InGaZnO4 quenched into the amorphous state at 3 K ps⁻¹, O atom (bonded to 2 In and 1 Ga at 1.82 to 2.18 Å), defect-free, melt-quenched sample 7 by LAK on r2SCAN geometries (remark: such values missed their lab check; a learned potential made the glass) => ¹⁷O quadrupolar coupling constant C_Q 3.95 MHz
amorphous mixed oxide of indium, gallium and zinc in the atomic proportions 3:1:1, O atom (bonded to 4 In; 2.99 Å from the defect) (the lower in coupling of 2 such) at interstitial H (charge -1; as H on metal; nearest metals In at 2.0 Å, In at 2.0 Å, In at 2.8 Å, In at 2.9 Å and In at 3.0 Å) by HSE06 on r2SCAN geometries (remark: such values missed their lab check; a learned potential made the glass; usually not the lowest form at this charge; includes a lasting rearrangement of the glass) => ¹⁷O quadrupolar coupling constant C_Q 0.96 MHz